Computed values

## Sr3Al2O6 (I4/mmm)
DFT-r2SCAN results
shear modulus: 75.8 GPa
Young's modulus: 191 GPa
Poisson ratio: 0.26
density: 4.83 g/cm³
hydrostatic bulk modulus: 133 GPa
universal anisotropy index: 1.4

## CdGa2SiO6 (C2/c)
DFT-r2SCAN results
electron effective mass: 0.36 m_e

## C13H15BrNO5Re (P-1)
r²SCAN+rVV10 shifted to the HSE06 gap results
refractive index at long wavelengths: 1.81
electronic permittivity: 3.28
refractive index at 589 nm: 1.87
birefringence at long wavelengths: 0.105
birefringence at 589 nm: 0.119
Abbe number: 20

## Ca3Zn3Al8 (Immm)
DFT-r2SCAN results
elastic constant (C44): 53.4 GPa
elastic constant (C55): 44.3 GPa
elastic constant (C66): 43.2 GPa

## AgZnPO4 (I-4)
DFT-HSE06 results
calculated band gap: 3.78 eV

## Tl3AgTe2 (P2_1/c)
r²SCAN+rVV10 results
distance to the next valence band: 0.00 eV

## Hf2RhPt (Cmcm)
DFT-r2SCAN results
permittivity at 633 nm (ε1): 2.3
permittivity at 633 nm (ε2): 20

## SrIrGe (P-6m2)
DFT-r2SCAN results
states at the Fermi level: 0.62 per eV per atom

## LaGaO3 (I4/mcm)
GW (G0W0@r²SCAN) results
calculated band gap: 5.28 eV
measured: LaGaO3 (orthorhombic perovskite, Pnma): band gap 4.4 eV

## W2MoTe4Se2 (P3m1)
r²SCAN+rVV10 results
gap slope with pressure: 49.4 meV/GPa
calculated gap slope with log volume: -1.56 eV
calculated least direct gap slope with log volume: -1.56 eV
hydrostatic bulk modulus: 31.6 GPa

## C16H32Cl2Ga2N2O2 (P-1)
r²SCAN+rVV10 results
electrons per atom (filled shells, Cl 3p): 5.5
band centre from the valence band top (filled shells, Cl 3p): -1.74 eV

## C7H9N (C2/c)
r²SCAN+rVV10 results
energy above hull: 128 meV/atom
cohesive energy: 4.76 eV/atom
density: 1.21 g/cm³

## TiAu4In (Pmmm)
DFT-r2SCAN results
permittivity at 633 nm (ε1): -2.8
permittivity at 633 nm (ε2): 22

## Pd5Pt6Al (Immm)
DFT-r2SCAN results
interband ε2 (3 eV): 11
interband ε2 (5 eV): 4.5

## BaAu3Si (P4/nmm)
DFT-r2SCAN results
nearest neighbours (Au–Si): 2.46 Å
nearest neighbours (Ba–Au): 3.38 Å

## CuTi2Se4 (Fd-3m)
DFT-r2SCAN results
plasma frequency: 1.90 eV
rms Fermi velocity: 2.47 ×10⁵ m/s
resistivity times mean free path: 35.1 ×10⁻¹⁶ Ω m²
spin polarisation of current: 85 %

## Sr3Hf2VO9 (C2/m)
r²SCAN+U results
bulk modulus: 172 GPa

## MgV2O2F8 (C2/m)
r²SCAN+rVV10 results
bulk over shear modulus: 2.79
longitudinal sound speed: 3.64 km/s
transverse sound speed: 1.79 km/s
mean sound speed: 2.01 km/s
Debye temperature: 250 K
minimum lattice thermal conductivity: 0.70 W/(m K)

## TiNiRuPt (Pmmm), 99Ru Mössbauer spectrum
DFT-r2SCAN results
isomer shift against Ru metal (Ru): -0.12 mm/s
quadrupole coupling (Ru): -0.42 mm/s
field gradient Vzz (Ru): -5.47 ×10²¹ V/m²
field gradient's asymmetry (Ru): 0.85

## Y2Ag3Zn (Fmmm)
DFT-r2SCAN results
reflectance (450 nm): 46 %
reflectance (550 nm): 71 %
reflectance (633 nm): 76 %
reflectance (650 nm): 76 %

## Y4SbSe3 (I4/mmm)
r²SCAN+rVV10 results
unscreened plasma energy of free electrons: 5.29 eV
least unscreened plasma energy over polarisations: 5.04 eV
lowest plasmon: 2.01 eV
width of clear window above plasmon: 0.00 eV
plasmonic quality −ε1/ε2 at 633 nm: 0.33
sunlight absorbed by an opaque piece: 44 %

## LaAg2O4 (I4_1/a)
DFT-r2SCAN results
electron mass (in the ab plane): 3.4 m_e
electron mass (along c): 2.4 m_e

## Na3Sr3AlSb4 (P6_3mc)
r²SCAN+rVV10 results
nearest neighbours (Al–Sb): 2.69 Å
nearest neighbours (Na–Sb): 3.07 Å
nearest neighbours (Sr–Sb): 3.39 Å

## (H3O)NO3 (Pna2_1)
r²SCAN+rVV10 results
electron effective mass: 6.10 m_e